Formula; Space group; System; Functional; Remark; Result
Hf2NiCu3AlGa; P3m1; +1.5% (0001) biaxial strain; OFR2; -; density of states within about 0.4 eV of the Fermi level 0.416 states/eV per atom
Hg3BeS4; Amm2; -; DFT-PBEsol; -; formation energy -0.3 eV/atom
K2Ag2CuPdS4; Cm; cell parameters taken from K2Na2CuPdS4; DFT-PBEsol; doubtful: a control may not isolate what it is meant to, or may not be quite as described; density of states within about 0.2 eV of the Fermi level 0.219 states/eV per atom
WMnFeZn; F-43m; cell parameters taken from WMnFeAl; DFT-PBEsol; -; "density of states within about 0.2 eV of the Fermi level 0.919 states/eV per atom; mean Fermi velocity 1.847 10⁵ m/s; spin polarisation near the Fermi level -74.48 %; shear modulus (Hill average) 113.2 GPa; Young's modulus (Hill average) 296.2 GPa; elastic constant C11 352.0 GPa"